Calculated properties

At the optB88-vdW//rev-vdW-DF2 level, the reaction SiOCH(CH2N(CH3)2)(CH3)* → dmap* + Si* on Cu(111) (dmap: 1-dimethylamino-2-propoxide) (remark: not checked against measurements) shows an energy change of the surface reaction, each species adsorbed on its own of 0.74 eV. According to optB88-vdW//rev-vdW-DF2, CH3CCH* → CH3CC* + H* on the Si-terminated NbSi2(10-12) surface (remark: not checked against measurements) has an energy change of the surface reaction, each species adsorbed on its own of -0.14 eV.